DFT results

Formula & Space group & Case & Method & Remark & Result \\
\hline
free-standing (11-20) La2O3 slab (hexagonal, P-3m1) comprising 8 cation layers & - & indexed on a 3.9 × 3.9 × 6.1 Å cell, with 4 H2O taken up on each face per 41 Å² cell & r2SCAN+rVV10 & not checked against measurements; some molecules are loosely bound and turn easily; sensitive to the arrangement of H & mean Bader charge of H2O bound to 1 cation (at the face with the higher vacuum level) -0.04 e \\
amorphous InGaZnO4 with 6.9 OH per nm² & - & reaction O-H* + Si2H6 → O-SiH3* + SiH4 (first ligand exchange), 1.16 nm² cell & transition-state theory on rev-vdW-DF2//r2SCAN+rVV10 & r2SCAN+rVV10 missed its lab check on barriers; one patch of a glass that a learned potential made & log10 of the rate constant of crossing the barrier in s⁻¹ (from the adsorbed state, 300 °C) 3.0; log10 of the rate constant of crossing the barrier in s⁻¹ (from the adsorbed state, 400 °C) 4.3 \\
quartz (SiO2) & No. 154 & Os replacing Si (OsSi), charge -1, spin 3/2, about C2 symmetry, nucleus: Si with 4 O at 1.60 to 1.62 Å, 3.03 Å from the atom with the most spin, mean of 2 alike & DD-PBE0 on HSE06 geometries & the isotropic part lacks core polarization & isotropic ²⁹Si hyperfine coupling a -3.24 MHz; axial ²⁹Si hyperfine coupling b (A∥ = a + 2b) -0.73 MHz \\
orthorhombic TiSi2 & No. 70 & Cd replacing Si (CdSi), rich limits set by the pure elements or spontaneous vacancies, ignoring other compounds & DFT (r2SCAN) & not checked against measurements & solution energy (Ti-rich, Cd from bulk Cd) 1.51 eV; solution energy (Si-rich, Cd from bulk Cd) 2.30 eV \\
HI adsorbate on a Mo/Si-terminated (110) slab of tetragonal MoSi2 & - & - & r2SCAN+rVV10//rev-vdW-DF2 & the same calculation in rev-vdW-DF2 missed its lab check & adsorption energy (negative if bound) -0.83 eV \\
zircon-type ZrSiO4 & - & La-vacancy pair (LaZr–VO), charge +2, spin 1/2, about C1 symmetry, nucleus: O with 1 Si at 1.64 Å and 2 Zr at 2.13 to 2.28 Å, 2.7 Å from the atom with the most spin & PBEsol on HSE06 geometries & the defect's images may have set the spin's place & isotropic ¹⁷O hyperfine coupling a -4.09 MHz; axial ¹⁷O hyperfine coupling b (A∥ = a + 2b) -2.74 MHz; quadrupole coupling eQVzz/h of ¹⁷O 2.91 MHz; net spin on the atom (in its Voronoi cell) 0.016 electrons \\
zinc-blende GaSb & F-43m & vacancy of Sb next to interstitial H, charge 0, atom: Ga with 1 H at 1.57 Å and 3 Sb at 2.64 to 2.66 Å, 1.6 Å from the defect & PBEsol ΔSCF on r2SCAN geometries & such values missed their lab check, which had only other elements; one k-point can split like atoms by about 0.3 eV; less sure, as charge may have moved towards the hole & core-level Ga 2p binding-energy shift (relative to the perfect crystal) -0.28 eV \\
a bilayer of GaSe-type In2SSe (Se-In-In-S from the bottom) on GaSe-type In2SSe (S-In-In-Se from the bottom) in AbbA AccA stacking & - & sites lettered from the bottom, anions in capitals & optB86b-vdW & not checked against measurements; sensitive to the choice of valence shells & energy relative to AbbA BaaB stacking 81.51 meV per unit cell; interlayer spacing between the facing atomic planes 3.742 Å \\
gallium zinc oxide (amorphous, 1 Ga per 5 Zn) & - & Zn atom (bonded to 4 O at 1.95 to 2.09 Å) (the higher in coupling of 2 such), defect-free, quenched sample 6 & DFT (r2SCAN) & such values missed their lab check; a learned potential made the glass & quadrupole coupling C_Q of ⁶⁷Zn 40.4 MHz; field-gradient asymmetry η 0.31 \\
reaction Cu(CF3C(O)CC(CF3)O)(cod)* → Cu(cod)* + CF3C(O)CC(CF3)O* on Al/Cu-terminated η2-CuAl(001) (axes b < c < a) & - & cod: 1,5-cyclooctadiene & rev-vdW-DF2 & - & Cu-O distance in the transition state (breaking bond) 2.30 Å; magnitude of the transition state's imaginary frequency (rigid slab) 17 cm-1; net Bader charge on the adsorbate in the transition state -1.57 e; zero-point correction to the forward barrier -0.01 eV \\
β-Si3N4(0001) covered with NH2 (6.0 nm⁻²) and NH (6.0 nm⁻²) & - & loss peak (mostly the N-H stretch of weakly hydrogen-bonded NH bonded to two Si) in the infrared difference spectrum (after less before, reacting groups only, field normal to the surface, 20 cm-1 line width) of the step N-HfCl3* + NH3 → N-HfCl2(NH2)* + HCl (earlier: HfCl4 binds at N-H and loses Cl as HCl), 1.5 nm² cell & r2SCAN+rVV10 & such values missed their lab check in r2SCAN+rVV10; the product may have lower forms & harmonic wavenumber 3492 cm-1 \\
Ru2Al3 & I4/mmm & Ga migration by the vacancy mechanism, on Ru's site, paired with a vacancy of Ru & DFT (r2SCAN) & not checked against measurements; an upper bound; activation energies built on it missed their lab check & migration barrier (within the (001) plane) 3.41 eV; upper bound on the migration barrier (in all three dimensions) 6.57 eV; top of the highest hop in which the guest moves (above the lowest guest-vacancy pair) 2.41 eV \\
monoclinic HfO2 & P21/c & C on O's site next to Mg on Hf's site, charge 0, spin 1, on the O site with 3 Hf at a mean 2.08 Å, about C1 symmetry & hybrid DFT (HSE06) & the ground state is unsure & net spin on all the C atoms 1.24 electrons; net spin on all the Hf atoms 0.22 electrons; net spin on all the Mg atoms 0.03 electrons; net spin on all the O atoms 0.52 electrons \\
cubic HfN & No. 225 & in tension along [111], other stresses relaxed & DFT-PBEsol & past the first instability in r2SCAN & true tensile stress (at 35% tensile strain) 92.7 GPa; true tensile stress (at 37.5% tensile strain) 95.4 GPa; true tensile stress (at 40% tensile strain) 96.9 GPa; true tensile stress (at 42.5% tensile strain) 97.7 GPa; true tensile stress (at 45% tensile strain) 97.2 GPa; true tensile stress (at 47.5% tensile strain) 95.7 GPa \\
3C-GaP & - & vacancy-H pair (V_P–H_i), charge +1, spin 1/2, about Cs symmetry, nucleus: Ga with 3 P at 2.34 to 2.37 Å, with the most spin & r2SCAN on HSE06 geometries & this charge is never the stable one; the isotropic part lacks core polarization; in a test radical the isotropic part was over 25% off the all-electron value & isotropic ⁶⁹Ga hyperfine coupling a 1157 MHz; axial ⁶⁹Ga hyperfine coupling b (A∥ = a + 2b) 71.5 MHz \\
cubic Sc2O3 & Ia-3 & F on O's site next to interstitial H, charge -1, C1 symmetry, local vibrational mode: the highest of 3 & DFT (r2SCAN) & - & isotope shift of the harmonic wavenumber (D in place of the defect's H) -400.0 cm-1; harmonic H/D wavenumber ratio (D in place of the defect's H) 1.397 \\
reaction AlI3* → AlI2* + I* on Al/Sc-terminated Al3Sc(111) precovered with 2.5 (MeCp) per nm² & - & 2.03 nm² cell & rev-vdW-DF2 & the surface itself rearranges; may include a further rebuilding of the surface & Al-I distance in the transition state (breaking bond) 3.61 Å; magnitude of the transition state's imaginary frequency (rigid slab) 11 cm-1; net Bader charge on the adsorbate in the transition state -1.17 e; zero-point correction to the forward barrier 0.00 eV \\
pristine Ti(0001) & - & ordered monolayer of the phosphonic acid C12H27O3P (R-PO(OH)2 → RPO3H* + ½ H2, R = dodecyl), 4.49 molecules per nm², 1 per cell & rev-vdW-DF2 & not checked against measurements; r2SCAN+rVV10's magnetism here may be an artefact & work function of the uncoated surface 4.60 eV \\
indium gallium oxide (amorphous, 2 In per 1 Ga) & - & O atom (neighbours Ga at 1.95 Å (which has 4 O), In at 2.23 Å (6 O), In at 2.24 Å (5 O), In at 2.35 Å (6 O); 2.42 Å from the defect) at an O vacancy (charge 0; the missing O was bonded to 2 In and 1 Ga; nearest metals In at 1.9 Å, In at 2.1 Å, Ga at 2.2 Å, In at 3.6 Å and In at 3.6 Å) & LAK on r2SCAN geometries & such values missed their lab check; a learned potential made the glass; it may ionize in a larger cell & quadrupole coupling C_Q of ¹⁷O -2.24 MHz; field-gradient asymmetry η 0.71 \\
a P vacancy near the interface of pseudomorphic In0.5Ga0.5As on InP(001) & - & 8.2 Å into the InP from interface 1, at a site bonded to 4 In & hybrid DFT (HSE06) & one site in one model; one charge is only metastable; this method missed its lab check & transition level above valence band of In0.5Ga0.5As (+1/0) 0.68 eV; transition level below conduction band of In0.5Ga0.5As (+1/0) -0.16 eV; transition level above valence band of InP (+1/0) 1.14 eV; transition level below conduction band of InP (+1/0) 0.18 eV; transition level above valence band of In0.5Ga0.5As (+1/-1) 0.58 eV; transition level below conduction band of In0.5Ga0.5As (+1/-1) -0.07 eV \\
amorphous SiO2 on an amorphous InGaZnO4 substrate (structural model 2) & - & O atom (bonded to 1 Al at 1.76 Å and 2 Zn at 1.91 to 1.95 Å; bonded to the added Al; 5.5 Å into the amorphous InGaZnO4 from the other interface) at Al on Ga's site with added H (charge +1; 6.3 Å into the amorphous InGaZnO4 from the interface) in a stack & r2SCAN ΔSCF on HSE06 geometries & atoms' shifts narrowly missed their lab check; one small model of the interface; includes a wider rearrangement of the stack & core-level O 1s binding-energy shift (relative to the same atom without the defect) 0.07 eV \\
surface reaction TiI4(a) → TiI3(a) + I(a) on the Al termination of Al3Ti(110) in the presence of 17.1 preadsorbed Al atoms per nm² & - & 1.4 nm² cell & RPBE//rev-vdW-DF2 & the saddle has no imaginary mode on a rigid slab & energy of the transition state relative to the gas-phase reactant -0.19 eV; energy of the transition state less that on the clean surface, both relative to the gas 0.81 eV \\
clean (-111)-oriented monoclinic ZrO2 surface & - & O atom (bonded to C, and to Zr of the surface; one of 2 alike) of intact adsorbed CO2, coverage 0.75 per nm² & r2SCAN ΔSCF on r2SCAN+rVV10 geometries & its lab check passed, but had no case like this & core-level O 1s binding energy (from the vacuum level of the adsorbate-free surface, calibrated to one measured line) 536.45 eV; core-level O 1s binding-energy shift (relative to the substrate's own line) 1.30 eV; initial-state part of the O 1s shift (relative to the substrate's own line) 0.15 eV; final-state (screening) part of the O 1s shift (relative to the substrate's own line) 1.15 eV \\
W(NtBu)2(NMe2)2 adsorbed on bare Al(111) & - & coverage 0.69 per nm², intact & vdW-DF2 & the same calculation in r2SCAN+rVV10 missed its lab check & adsorption energy (negative if bound) -0.75 eV \\
MgO & Fm-3m & Ga on Mg's site next to a vacancy of O, charge 0, spin 1/2, about C4v symmetry, nucleus: O with 6 Mg at 2.10 to 2.11 Å, 4.51 Å from the atom with the most spin, mean of 4 alike & hybrid DFT (HSE06) & - & principal ¹⁷O hyperfine value (smallest in size) -25.1 MHz; principal ¹⁷O hyperfine value (middle in size) -25.3 MHz; principal ¹⁷O hyperfine value (largest in size) -34.0 MHz; core-polarization part of the isotropic ¹⁷O hyperfine coupling 1.87 MHz \\
indium gallium oxide (amorphous, 1 In per 5 Ga) & - & O atom (neighbours Ga at 1.89 Å (which has 4 O), Ga at 1.92 Å (4 O), Ga at 1.96 Å (4 O); H at 2.20 Å; 1.86 Å from the defect) at an O vacancy holding one H (charge +1; as H on metal; the missing O was bonded to 3 Ga; nearest metals Ga at 1.8 Å, Ga at 1.9 Å, Ga at 2.2 Å, Ga at 3.6 Å and Ga at 3.8 Å) & DFT (r2SCAN) & such values missed their lab check; a learned potential made the glass & quadrupole coupling C_Q of ¹⁷O 5.87 MHz; field-gradient asymmetry η 0.21 \\
Si & Fd-3m & Cr on Si's site at the Lomer edge dislocation, Burgers vector 1/2⟨110⟩, line along ⟨110⟩, glide plane (001), core structure: 5/7 ring, one defect per 15.4 Å of line & DFT (r2SCAN) & this method missed its lab check; may be much too strong, as the cell's other dislocations add to the shear; the crystal between the cell's cores is strongly sheared & binding energy to the dislocation (positive if they attract, Fermi level at mid-gap, charge -1 at the core and 0 in the bulk) 0.98 eV; binding energy to the dislocation (positive if they attract, charge 0) 0.68 eV; binding energy to the dislocation (positive if they attract, charge -1) 1.36 eV \\
rutile SnO2 & P42/mnm & Zn on Sn's site, charge -1, spin 1/2, about Cs symmetry, nucleus: Sn with 6 O at 2.00 to 2.13 Å, 2.13 Å from the atom with the most spin & PBEsol on HSE06 geometries & the isotropic part lacks core polarization & isotropic ¹¹⁹Sn hyperfine coupling a 159 MHz; axial ¹¹⁹Sn hyperfine coupling b (A∥ = a + 2b) 3.49 MHz \\
tetragonal ordered In0.5Al0.5P & No. 115 & interstitial As (As_i) & DD-RSH-CAM & a lower state may be missing; this method missed its lab check & transition level above valence band (+1/0) 1.23 eV; transition level below conduction band (+1/0) 1.15 eV; transition level above valence band (0/-1) 1.61 eV; transition level below conduction band (0/-1) 0.77 eV \\
indium zinc oxide (amorphous, 1 In per 3 Zn) & - & O atom (bonded to 2 In and 1 Zn; 3.20 Å from the defect) at an O vacancy (charge +2; the missing O was bonded to 4 Zn; nearest metals Zn at 1.8 Å, Zn at 1.9 Å, Zn at 2.0 Å, Zn at 2.1 Å and Zn at 3.0 Å) & DFT (r2SCAN) & not checked against measurements; a learned potential made the glass; without the cell's charged background, about 0.2 eV higher per unit of positive charge; with the core hole its sign may differ & initial-state O 1s binding-energy shift (relative to its element's mean in the defect-free film) -0.04 eV; initial-state O 1s binding-energy shift (relative to the same atom without the defect) 0.08 eV \\
zinc-blende GaAs & No. 216 & Be-vacancy pair (BeGa–VAs), charge -1, spin 1/2, about Cs symmetry, nucleus: Ga with 4 As at 2.45 to 2.46 Å, 4.14 Å from the atom with the most spin & PBEsol on HSE06 geometries & this charge is never the stable one; the isotropic part lacks core polarization & isotropic ⁶⁹Ga hyperfine coupling a 134 MHz; axial ⁶⁹Ga hyperfine coupling b (A∥ = a + 2b) 5.01 MHz \\
WOF4* → WOF3* + F* on H-precovered, Si-terminated tetragonal WSi2(112) (7.2 H/nm²) & - & 1.24 nm² cell & harmonic transition-state theory on rev-vdW-DF2 & this method missed its lab check on clean surfaces' barriers; the barrier may be too high, as the path starts above the reactants' lowest state; the layer rearranges into a higher form than its reference, and a lower one may exist; may be too fast, as any rise to the separated fragments isn't counted & log10 of the forward rate constant in s⁻¹ (200 °C) 5.5; log10 of the forward rate constant in s⁻¹ (300 °C) 6.7; log10 of the forward rate constant in s⁻¹ (400 °C) 7.5 \\